Simulation summary

DFT (r2SCAN) predicts that V interstitial in a-Si₃N₄ (charge +4 e, most stable site in each amorphous cell, cell-averaged) (remark: this method missed its lab check; a learned potential made the glass; charge or spin leaves the guest in some cells; the guest binds to a flaw of the glass in some cells) has a minimum interatomic distance to V of 1.86 Å.